Computed values

Pb₈PtCo (space group No. 21) by DFT-r2SCAN => DOS near E_F (about ±0.2 eV) 0.582 states/eV per atom
Co5GaAl4 (space group P4/mmm) by WC => DOS near E_F (about ±0.2 eV) 0.504 states/eV per atom
ZnAuSr₂ (space group No. 11) by BEEF-vdW => DOS near E_F (about ±0.2 eV) 0.682 states/eV per atom
RuNb₈ (space group No. 139) by DFT-r2SCAN => DOS near E_F (about ±0.2 eV) 0.961 states/eV per atom
Ta4NbFe (space group C2/m) by r²SCAN+rVV10 => DOS near E_F (about ±0.2 eV) 0.848 states/eV per atom, spin polarization near E_F -5.16 %, largest atomic spin magnetic moment 1.631 μB
AuSrP (space group No. 187) by r²SCAN-L => DOS near E_F (about ±0.2 eV) 0.145 states/eV per atom
TiMnTe4 (space group C2/m), at 8 GPa by optB88-vdW => DOS near E_F (about ±0.2 eV) 0.542 states/eV per atom, spin polarization near E_F 17.45 %, largest atomic spin magnetic moment 2.965 μB
WCo (space group No. 221), constrained to the CoFe lattice by PBEsol+SOC => DOS near E_F (about ±0.2 eV) 1.405 states/eV per atom, largest atomic spin magnetic moment 0.002 μB
SnInCu₆ (space group No. 187) by DFT-r2SCAN => DOS near E_F (about ±0.2 eV) 0.297 states/eV per atom
ScBa₂O₄ (space group No. 139) by DFT-r2SCAN => DOS near E_F (about ±0.2 eV) 1.151 states/eV per atom
Sn₂NiPd₄Au (space group No. 38) by DFT-r2SCAN => DOS near E_F (about ±0.2 eV) 0.419 states/eV per atom
Mn4NiIn5 (space group P4/mmm) by WC => DOS near E_F (about ±0.2 eV) 0.728 states/eV per atom, spin polarization near E_F -41.57 %, largest atomic spin magnetic moment 3.419 μB
Cu₂GeS₃ (space group No. 44), +0.5% (001) biaxial strain by vdW-DF3-opt1 => DOS near E_F (about ±0.2 eV) 0.102 states/eV per atom
Ta₂SiSeTe (space group No. 156), +2% axial strain in the [11̄00] direction by rSCAN => DOS near E_F (about ±0.2 eV) 0.267 states/eV per atom
CdSnSTe (space group P4/mmm), at 2 GPa by DFT-r2SCAN => DOS near E_F (about ±0.2 eV) 0.153 states/eV per atom, average band velocity magnitude at E_F 7.947 10⁵ m/s
Ti₂WO₆ (space group No. 5) by MN15-L => DOS near E_F (about ±0.2 eV) 0.172 states/eV per atom, spin polarization near E_F 94.48 %, largest atomic spin magnetic moment 1.015 μB
CuCd₅ (space group No. 65), at p = 2 GPa by MS-B86bl => DOS near E_F (about ±0.2 eV) 0.341 states/eV per atom
CuIrRuNb (space group No. 47), -1.2% (001) biaxial strain by vdW-DF => DOS near E_F (about ±0.2 eV) 0.988 states/eV per atom, average band velocity magnitude at E_F 2.680 10⁵ m/s, total energy per atom referenced to zero strain 4.377 meV per atom, average in-plane stress (σ_xx + σ_yy)/2 (tensile > 0) -4.039 GPa
CuAuAgSn2 (space group P3m1) by WC => DOS near E_F (about ±0.2 eV) 0.425 states/eV per atom
Co8Pt (space group I4/mmm), +1% uniaxial strain along [110] by DFT-r2SCAN => DOS near E_F (about ±0.2 eV) 0.784 states/eV per atom, spin polarization near E_F -67.50 %, largest atomic spin magnetic moment 1.894 μB
Au₃SrBa (space group No. 38), at p = 4 GPa by SCAN => DOS near E_F (about ±0.2 eV) 0.410 states/eV per atom
SnCoFe (space group No. 194) by DFT-PBEsol => DOS near E_F (about ±0.2 eV) 1.213 states/eV per atom, spin polarization near E_F -59.16 %, largest atomic spin magnetic moment 2.509 μB
Pd₅Co (space group No. 187), -0.8% (0001) biaxial strain by DFT-PBEsol => DOS near E_F (about ±0.2 eV) 1.408 states/eV per atom, spin polarization near E_F -39.11 %, largest atomic spin magnetic moment 2.037 μB, orbital magnetic moment μ_L of the most magnetic species 0.105 μB, total energy per atom referenced to zero strain 2.142 meV per atom, average in-plane stress (σ_xx + σ_yy)/2 (tensile > 0) -2.914 GPa
Al₄RhCoIr (space group No. 38), +1% (001) biaxial strain by DFT-HSE06 => DOS near E_F (about ±0.2 eV) 0.286 states/eV per atom, total energy per atom referenced to zero strain 3.199 meV per atom, average in-plane stress (σ_xx + σ_yy)/2 (tensile > 0) 3.440 GPa